* CaMg6ZnO8 [P4/mmm], neutral Mg vacancy (site 3 of 3), 32-atom cell: optB88-vdW (remark: doubtful: the moment doesn't fit the electron count, so bands are partly filled on this k-mesh) calculated largest gap near E<sub>F</sub> 3.409 eV, calculated gap between the highest occupied and lowest unoccupied levels 0.000 eV
* hexagonal AlCoGd<sub>3</sub>S<sub>7</sub> [P6<sub>3</sub>], neutral Co-on-Gd antisite defect, supercell of 24 atoms: PBEsol average nearest-neighbor outward relaxation at the defect site -0.099 angstrom, greatest distance moved by any host atom 0.472 angstrom
* tetragonal In<sub>3</sub>Fe [P4<sub>2</sub>/mnm]: PBEsol median photon energy of the optical transitions 2.029 eV
* RuPt [P-6m2], (11-20) surface, 5.5 Å film: PBEsol E<sub>vac</sub> − E<sub>F</sub> 5.00 eV
* tetragonal Rh<sub>3</sub>Nb<sub>2</sub>Mg [P4/mmm], (1 1 0) face, 8.3 Å thick film: HISS near-Fermi-level density of states (DOS, window half-width ≈ 0.2 eV) 0.533 states/eV per atom
* Al2O3 [P63/mmc], (10-10) surface, 7.8 Å film: r²SCAN+D3(BJ) calculated VBM–CBM gap 3.45 eV; vs experimental value: bulk Al2O3 (phase not stated): band gap 8.8 eV (approximate)
* monoclinic GaLiSi<sub>2</sub>O<sub>6</sub> [C2/c], (0 0 1) face, 7.4 Å thick film: r²SCAN CBM depth below vacuum 3.71 eV
* orthorhombic CoLa<sub>3</sub> [Pnma]: HSE06 (remark: doubtful: it includes the strain energy of another functional's geometry) ΔH<sub>f</sub> 0.07 eV per atom